Calculated properties

At the G0W0@ωB97X-D3(BJ)//ωB97X-D3(BJ) level, gaseous Ru(PF3)4 (name: tetrakis(trifluorophosphine)ruthenium) (remark: not checked against measurements) shows an E_B of occupied level 7 (numbered from the HOMO, degenerate levels grouped) of 13.9 eV, an E_B of occupied level 8 (numbered from the HOMO, degenerate levels grouped) of 14.8 eV, an E_B of occupied level 9 (numbered from the HOMO, degenerate levels grouped) of 15.7 eV, an E_B of occupied level 10 (numbered from the HOMO, degenerate levels grouped) of 16.2 eV, an E_B of occupied level 11 (numbered from the HOMO, degenerate levels grouped) of 16.8 eV and an E_B of occupied level 12 (numbered from the HOMO, degenerate levels grouped) of 17.3 eV.
According to r2SCAN + T-matrix and Boltzmann transport, Ti on Ga's site in zinc-blende GaAs in F-43m (neutral, 1 unpaired electron) (remark: this method missed its lab check; leaves out scattering by the defect's spin or reorientation) has a critical defect concentration for a 10% drop in κ_L at 300 K of 1.4e+19 per cm³ and a critical defect concentration for a 50% drop in κ_L at 300 K of 2.3e+20 per cm³.
According to HISS, a carbon atom occupying an oxygen lattice site (C(O)) in hexagonal lanthanum(III) oxide (net spin 2 μB at charge 0 and 1 μB at charge -1) (remark: such values missed their lab check) has a FWHM at 0 K of the luminescence from electron capture by a centre of charge 0 of 0.42 eV.
According to binary-encounter-Bethe (BEB) theory on G0W0 levels//ωB97X-D3(BJ), gaseous Si(OSiH3) (name: (siloxo)silicon) (remark: not checked against measurements) has an electron impact energy at maximum σ_ion of 63 eV.
According to LAK on r2SCAN geometries, an O atom (bonded to 1 Ga and 3 Zn; 3.71 Å from the defect) at an O vacancy with one H 3.6 Å away (charge -1; as H on metal; the missing O was bonded to 4 Zn; the metals nearest to the vacant site are Zn at 1.6 Å, In at 1.6 Å, Zn at 1.9 Å, Zn at 3.3 Å and Zn at 3.5 Å) in non-crystalline In–Ga–Zn oxide with [In]:[Ga]:[Zn] = 1:3:6 (remark: such values missed their lab check; a learned potential made the glass; metals trap two of the electrons, and in HSE06 such forms are almost never as stable as charge +1) has a nuclear quadrupole coupling constant C_Q of ¹⁷O of 2.41 MHz.
At the level of a mean-field microkinetic model on rev-vdW-DF2 (worse than guessing on published processes), thermal atomic layer deposition of MoSi₂ on the Si-terminated (101̄1) surface of hexagonal MoSi₂ using sequential MoI₄, SiHCl₃ and H₂ pulses (doses: 10 Pa for 2 s then 100 Pa for 10 s then 100 Pa for 10 s, with 5 s purges) (remark: this model missed its lab check; growth from the precursor alone may be false; saturation is unsure, as dense layers rebuild the surface; unlimited, CVD-like growth from an endless supply of gas, off the film's composition, with solid MoI2 favoured) shows a net per-cycle Mo growth at 200 °C of 7.4 atoms/nm², a net per-cycle Si growth at 200 °C of 0.0057 atoms/nm², a net per-cycle Mo growth at 300 °C of 650 atoms/nm², a net per-cycle Si growth at 300 °C of 1.2 atoms/nm², a net per-cycle Mo growth at 400 °C of 17000 atoms/nm² and a net per-cycle Si growth at 400 °C of 3.1 atoms/nm².
At the PBEsol on HSE06 geometries level, a niobium atom occupying a zirconium lattice site adjacent to a chlorine atom occupying an oxygen lattice site (Nb(Zr)–Cl(O)) in monoclinic zirconium oxide in #14 (charge 0, spin 1, on the O site with 3 Zr at a mean 2.09 Å, about C1 symmetry, nucleus: Nb with 6 O at 2.11 to 2.24 Å and 1 Cl at 2.36 Å, part of the defect and with the most spin) (remark: transition-metal guests' couplings missed their lab check; the orbital term is left out, and may be large) shows an axial part (A∥ − A_iso)/2 of the niobium-93 hyperfine tensor of 23.0 MHz.
According to r2SCAN molecular dynamics, the Si recoil in SiC (carborundum) in #186 (4H polytype, on one of the polytype's inequivalent sites, bonded to 4 C, 192-atom cell at 0 K, kicked about 3° off [0001], 3° from pointing at a bonded neighbour, on a line that passes 0.1 Å from the C atom 1.9 Å ahead, one trajectory after a recoil of 61.6 eV) has a distance between the recoiling atom and its original site 3.29 fs into the recoil of 0.66 Å, a distance between the recoiling atom and its original site 4.99 fs into the recoil of 0.94 Å, a distance between the recoiling atom and its original site 7.29 fs into the recoil of 1.17 Å, a distance between the recoiling atom and its original site 10.86 fs into the recoil of 1.40 Å, a distance between the recoiling atom and its original site 16.66 fs into the recoil of 1.69 Å and a distance between the recoiling atom and its original site 24.48 fs into the recoil of 1.97 Å.
According to r2SCAN+rVV10, the band of the antisymmetric Mo-Cl stretch of Cl bonded to Co and Mo (one mode per cell) at the reacting site after the step MoCl5 → MoCl4* + Cl* on bare Co(0001) (0.8 nm² cell) (remark: such values missed their lab check in r2SCAN+rVV10; the product may have lower forms) has a harm. freq. of 308 1/cm.
According to ωB97M-V/SMD//B3LYP-D4, the wet-etch step in which aqueous OH⁻ breaks the Zn-Te bond of the ZnTe cluster model Zn(OH)(H₂O)₂-TeH (3 further explicit waters, etchant at 1 mol/L, hydrolysis) (remark: this method missed its lab check; the metal has fewer neighbors than in many solids, so may react far more easily than its film; the metal may hold too few waters; ωB97M-V's barriers on metals are below measured ones) has a contribution of the gas-phase electronic energy to Δ‡G at T = 25 °C of 79.2 kJ/mol, an implicit solvation term in ΔG‡ (25 °C) of -41.3 kJ/mol, a ZPE part of the Gibbs barrier (25 °C) of -1.2 kJ/mol, a thermal enthalpy component of the free energy barrier at 25 °C of -0.5 kJ/mol and a −TΔS‡ at 25 °C of 0.9 kJ/mol.
According to HSE06 ΔSCF on r2SCAN+rVV10 geometries, a C atom (in C2H6N; bonded to 3 H and N; one of 2 alike) of the adsorbed product of the step Zr(NMe2)4 → Zr(NMe2)3* + NMe2* on bare (101̄0) facet of hexagonal wurtzite ZnO (coverage 0.75 per nm²) (remark: its lab check passed, but had no case like this; the product may have lower forms) has a C 1s core ionization energy (relative to the vacuum level of the surface with no adsorbate, calibrated using one experimental peak) of 290.22 eV.
At the LAK on r2SCAN geometries level, a Ga atom (neighbours O at 1.80, 1.85, 1.98 and 2.07 Å; nearest metal Ga at 2.73 Å; 4.94 Å from the defect) at an O vacancy (charge +1; the missing O was bonded to 3 Ga; nearest metals Ga at 2.1 Å, Ga at 2.5 Å, Ga at 2.6 Å, Zn at 2.7 Å and Ga at 3.5 Å) in non-crystalline In–Ga–Zn oxide with [In]:[Ga]:[Zn] = 1:3:2 (remark: a learned potential made the glass; this form is never the stable one in HSE06) shows a spin-up minus spin-down s-electron count in the atomic PAW sphere of 0.025 electrons, a spin-up minus spin-down p occupancy of the atom's PAW sphere of 0.049 electrons and a d spin density integrated over the atom's PAW sphere of 0.015 electrons.
At the LC-ωPBE-D3(BJ)/SMD//B3LYP-D4 level, the aqueous cleavage of the Si-N bond of Si(OSiH3)2(NH2)-NHSiH3 (a cluster model of silicon oxynitride) by water (helped by NH3) (3 further explicit waters, etchant at 1 mol/L, associative path) (remark: this method missed its lab check; the change with temperature is unreliable; probably overstates the barrier, as another protonated group would leave first; ωB97M-V's Si-N barriers are far below those from measured etch rates) shows a log10(k_Eyring/s⁻¹) per bond at 80 °C with 1 mol/L etchant of 4.5.
At the DFT-r2SCAN level, C on Si's site with added H near the interface of pseudomorphic Si0.75Ge0.25 on Si(001) (3.4 Å into the Si from interface 1) (remark: one site in one model; not checked against measurements) shows an energy required to remove the H atom to a free neutral atom at fixed defect charge 0 of 1.76 eV, an energy cost of removing the bound H as a free atom with the Fermi energy at the valence band edge E_v of Si₀.₇₅Ge₀.₂₅ of 1.76 eV, a hydrogen binding energy referenced to the isolated atom (Fermi energy at the center of the Si₀.₇₅Ge₀.₂₅ bandgap, positive if favorable) of 1.76 eV and an E_b vs. free H atom (E_F = E_c of Si₀.₇₅Ge₀.₂₅, > 0 if bound) of 1.80 eV.
According to r2SCAN+rVV10, a loss peak (mostly the scissor of NH2 bonded to Ga) in the infrared difference spectrum (after less before, reacting groups only, field normal to the surface, 20 cm-1 line width) of the step N-H* + SiMe3(NMe2) → N-SiMe3* + HNMe2 on GaN(10-10), with one NH2 on each top Ga and one H on each top N (1.0 nm² cell) (remark: the product may have lower forms) has a harm. freq. of 1563 1/cm.
At the HSE06-D3(BJ)//r2SCAN+rVV10 level, the reaction O-H* + Ga(NMe2)3 → O-Ga(NMe2)2* + HNMe2 (first ligand exchange) on OH-terminated β-Ga₂O₃(010) with 5.8 terminal OH/nm² plus 5.8 bridging OH/nm² (1.37 nm² cell) (remark: r2SCAN+rVV10 missed its lab check on barriers; a higher saddle may lie on the way; other bonds change too; the saddle covers only a later part of the step; the saddle covers only part of the step) shows an activation energy of the reverse reaction starting from the adsorbed products of 0.18 eV.